Simulation summary

Within harmonic transition-state theory on optB88-vdW//rev-vdW-DF2, the dissociation of adsorbed HF into adsorbed F and H on Ru(0001) with 3.9 preadsorbed CO per nm² (1.02 nm² cell) (remark: the same calculation in rev-vdW-DF2 missed its lab check on clean surfaces' barriers) is found to have a log10 of the forward rate constant in s⁻¹ at 200 °C of 8.9, a log10 of the forward rate constant in s⁻¹ at 300 °C of 9.6, a log10 of the forward rate constant in s⁻¹ at 400 °C of 10.1 and a log10 of the backward rate constant in site⁻¹ s⁻¹ at 300 °C and unit coverages of 3.5.
Within harmonic transition-state theory on rev-vdW-DF2, the reaction SiBrI2* → SiI2* + Br* on Si-terminated Mo3Si(110) (remark: this method missed its lab check on barriers) is found to have a log10 of the forward rate constant in s⁻¹ at 200 °C of 8.3, a log10 of the forward rate constant in s⁻¹ at 300 °C of 9.1, a log10 of the forward rate constant in s⁻¹ at 400 °C of 9.6 and a log10 of the backward rate constant in site⁻¹ s⁻¹ at 300 °C and unit coverages of 9.0.
Within harmonic transition-state theory on r2SCAN+rVV10//rev-vdW-DF2, the Langmuir–Hinshelwood step N2H4* + Br* → NH2NH* + HBr* on the (110) surface of Mo precovered with 5.3 Br per nm² (1.12 nm² cell) (remark: the same calculation in rev-vdW-DF2 missed its lab check on clean surfaces' barriers; the layer rearranges into a higher form than its reference, and a lower one may exist; a lower minimum lies just before the saddle) is found to have a 200 °C forward rate constant per site at unit coverages, log10(k/s⁻¹) of -5.2, a 300 °C forward rate constant per site at unit coverages, log10(k/s⁻¹) of -1.9 and a 400 °C forward rate constant per site at unit coverages, log10(k/s⁻¹) of 0.4.
Within harmonic transition-state theory on r2SCAN+rVV10//rev-vdW-DF2, Ni(CO)4(ads) → Ni(CO)3(ads) + CO(ads) on mixed-terminated (Al/Ni) NiAl(110) (remark: the same calculation in rev-vdW-DF2 missed its lab check on barriers) is found to have a log10 of the forward rate constant in s⁻¹ at 200 °C of 10.4, a log10 of the forward rate constant in s⁻¹ at 300 °C of 10.8, a log10 of the forward rate constant in s⁻¹ at 400 °C of 11.0, a log10 of the backward rate constant in site⁻¹ s⁻¹ at 300 °C and unit coverages of -4.2 and a common logarithm of the reaction probability per molecule striking the surface from the gas at 300 °C of -0.2.
Within harmonic transition-state theory on r2SCAN+rVV10//rev-vdW-DF2, the reaction cyclo[C(CH3)CH2CH2CHCH]* → MeCpH* + H* on Ir(111) (MeCpH: 1-methylcyclopentadiene) (remark: the same calculation in rev-vdW-DF2 missed its lab check on barriers) is found to have a log10 of the forward rate constant in s⁻¹ at 200 °C of 11.4, a log10 of the forward rate constant in s⁻¹ at 300 °C of 11.6, a log10 of the forward rate constant in s⁻¹ at 400 °C of 11.8 and a log10 of the backward rate constant in site⁻¹ s⁻¹ at 300 °C and unit coverages of 5.5.
Within harmonic transition-state theory on r2SCAN+rVV10//rev-vdW-DF2, the reaction Al(C2H5)* → Al* + C2H5* on Al-terminated Al3Ti(110) (remark: the same calculation in rev-vdW-DF2 missed its lab check on barriers) is found to have a log10 of the forward rate constant in s⁻¹ at 200 °C of 1.2, a log10 of the forward rate constant in s⁻¹ at 300 °C of 3.1, a log10 of the forward rate constant in s⁻¹ at 400 °C of 4.5 and a log10 of the backward rate constant in site⁻¹ s⁻¹ at 300 °C and unit coverages of 8.4.
COOH(ads) → CO2(ads) + H(ads) on Si-terminated tetragonal MoSi2(112) was studied in harmonic transition-state theory on r2SCAN+rVV10//rev-vdW-DF2 (remark: the same calculation in rev-vdW-DF2 missed its lab check on barriers), where its log10 of the forward rate constant in s⁻¹ at 200 °C equals 12.0, its log10 of the forward rate constant in s⁻¹ at 300 °C equals 12.2, its log10 of the forward rate constant in s⁻¹ at 400 °C equals 12.4 and its log10 of the backward rate constant in site⁻¹ s⁻¹ at 300 °C and unit coverages equals 4.2.
Within harmonic transition-state theory on rev-vdW-DF2, the CH2OH* → CH2* + OH* step on Si-terminated RhSi(011), MnP prototype, with b < a < c (remark: this method missed its lab check on barriers) is found to have a log10 of the forward rate constant in s⁻¹ at 200 °C of 8.2, a log10 of the forward rate constant in s⁻¹ at 300 °C of 8.8, a log10 of the forward rate constant in s⁻¹ at 400 °C of 9.3 and a log10 of the backward rate constant in site⁻¹ s⁻¹ at 300 °C and unit coverages of -1.5.
Within harmonic transition-state theory on RPBE//rev-vdW-DF2, *Rh(CH2CHCH2)3 → *Rh(CH2CHCH2)2(CH2CHCH) + *H on NH*-precovered Rh(111), 5.7 NH* nm⁻² (1.57 nm² cell) (remark: the barrier may be too low, as DFT didn't follow the whole path; DFT didn't follow the whole path; may be too fast, as any rise to the separated fragments isn't counted; the reactant is unbound in this method, so this means little) is found to have a log10 of the forward rate constant in s⁻¹ at 200 °C of -8.7, a log10 of the forward rate constant in s⁻¹ at 300 °C of -5.1 and a log10 of the forward rate constant in s⁻¹ at 400 °C of -2.5.
Within harmonic transition-state theory on rev-vdW-DF2, the reaction Al(iPr-amd)* → Al* + iPr-amd* on Co(0001) (iPr-amd: N,N'-diisopropylacetamidinate) (remark: this method missed its lab check on barriers; DFT didn't follow the whole path) is found to have a log10 of the forward rate constant in s⁻¹ at 200 °C of -4.1, a log10 of the forward rate constant in s⁻¹ at 300 °C of -1.5, a log10 of the forward rate constant in s⁻¹ at 400 °C of 0.4 and a log10 of the backward rate constant in site⁻¹ s⁻¹ at 300 °C and unit coverages of 9.1.
Within harmonic transition-state theory on RPBE//rev-vdW-DF2, the surface reaction Rh(CH2CHCH2)2_ads → Rh(CH2CHCH2)(CH2CHCH)_ads + H_ads on RhAl(110), Al/Rh termination is found to have a log10 of the forward rate constant in s⁻¹ at 200 °C of 10.1, a log10 of the forward rate constant in s⁻¹ at 300 °C of 10.7, a log10 of the forward rate constant in s⁻¹ at 400 °C of 11.1 and a log10 of the backward rate constant in site⁻¹ s⁻¹ at 300 °C and unit coverages of 4.7.
the reaction H2* + I* → HI* + H* on Al-terminated γ-TiAl(110) was studied in harmonic transition-state theory on RPBE//rev-vdW-DF2 (remark: probably too high; only an estimate, as no saddle converged), where its 200 °C forward rate constant per site at unit coverages, log10(k/s⁻¹) equals -4.8, its 300 °C forward rate constant per site at unit coverages, log10(k/s⁻¹) equals -2.0, its 400 °C forward rate constant per site at unit coverages, log10(k/s⁻¹) equals -0.1 and its log10 of the backward rate constant in site⁻¹ s⁻¹ at 300 °C and unit coverages equals 7.0.
the reaction CHC* → CH* + C* on W(110) was studied in harmonic transition-state theory on optB88-vdW//rev-vdW-DF2 (remark: the same calculation in rev-vdW-DF2 missed its lab check on barriers), where its log10 of the forward rate constant in s⁻¹ at 200 °C equals -0.5, its log10 of the forward rate constant in s⁻¹ at 300 °C equals 1.9, its log10 of the forward rate constant in s⁻¹ at 400 °C equals 3.6 and its log10 of the backward rate constant in site⁻¹ s⁻¹ at 300 °C and unit coverages equals 0.7.
the surface reaction Al(CH3)2* + CuCl* ⟶ Al(CH3)2Cl* + Cu* on the Al-terminated (001) slab of θ-phase CuAl2 was studied in harmonic transition-state theory on r2SCAN+rVV10//rev-vdW-DF2 (remark: the same calculation in rev-vdW-DF2 missed its lab check on barriers; the saddle is only one stage's, and another may be higher; a lower minimum lies just before the saddle; DFT didn't follow the whole path), where its 200 °C forward rate constant per site at unit coverages, log10(k/s⁻¹) equals 12.2, its 300 °C forward rate constant per site at unit coverages, log10(k/s⁻¹) equals 12.5 and its 400 °C forward rate constant per site at unit coverages, log10(k/s⁻¹) equals 12.7.
Within harmonic transition-state theory on rev-vdW-DF2, the surface reaction Ti(NH3)Br_ads → Ti(NH2)Br_ads + H_ads on TiN(100), N/Ti termination (remark: this method missed its lab check on barriers) is found to have a log10 of the forward rate constant in s⁻¹ at 200 °C of 8.9, a log10 of the forward rate constant in s⁻¹ at 300 °C of 9.4, a log10 of the forward rate constant in s⁻¹ at 400 °C of 9.7 and a log10 of the backward rate constant in site⁻¹ s⁻¹ at 300 °C and unit coverages of 1.9.
the reaction Ti(N(CH3)2)Cl* → Ti(N(CH3)2)* + Cl* on Si-terminated C49-TiSi2(021) (axes a < c < b) was studied in harmonic transition-state theory on optB88-vdW//rev-vdW-DF2 (remark: the same calculation in rev-vdW-DF2 missed its lab check on barriers), where its log10 of the forward rate constant in s⁻¹ at 200 °C equals 5.4, its log10 of the forward rate constant in s⁻¹ at 300 °C equals 6.8, its log10 of the forward rate constant in s⁻¹ at 400 °C equals 7.8 and its log10 of the backward rate constant in site⁻¹ s⁻¹ at 300 °C and unit coverages equals 7.7.